{"formula": "Ta2RuB2", "sg": "P4/mbm, no. 127", "xc": "r²SCAN", "ΔE_f [eV/atom]": -0.73}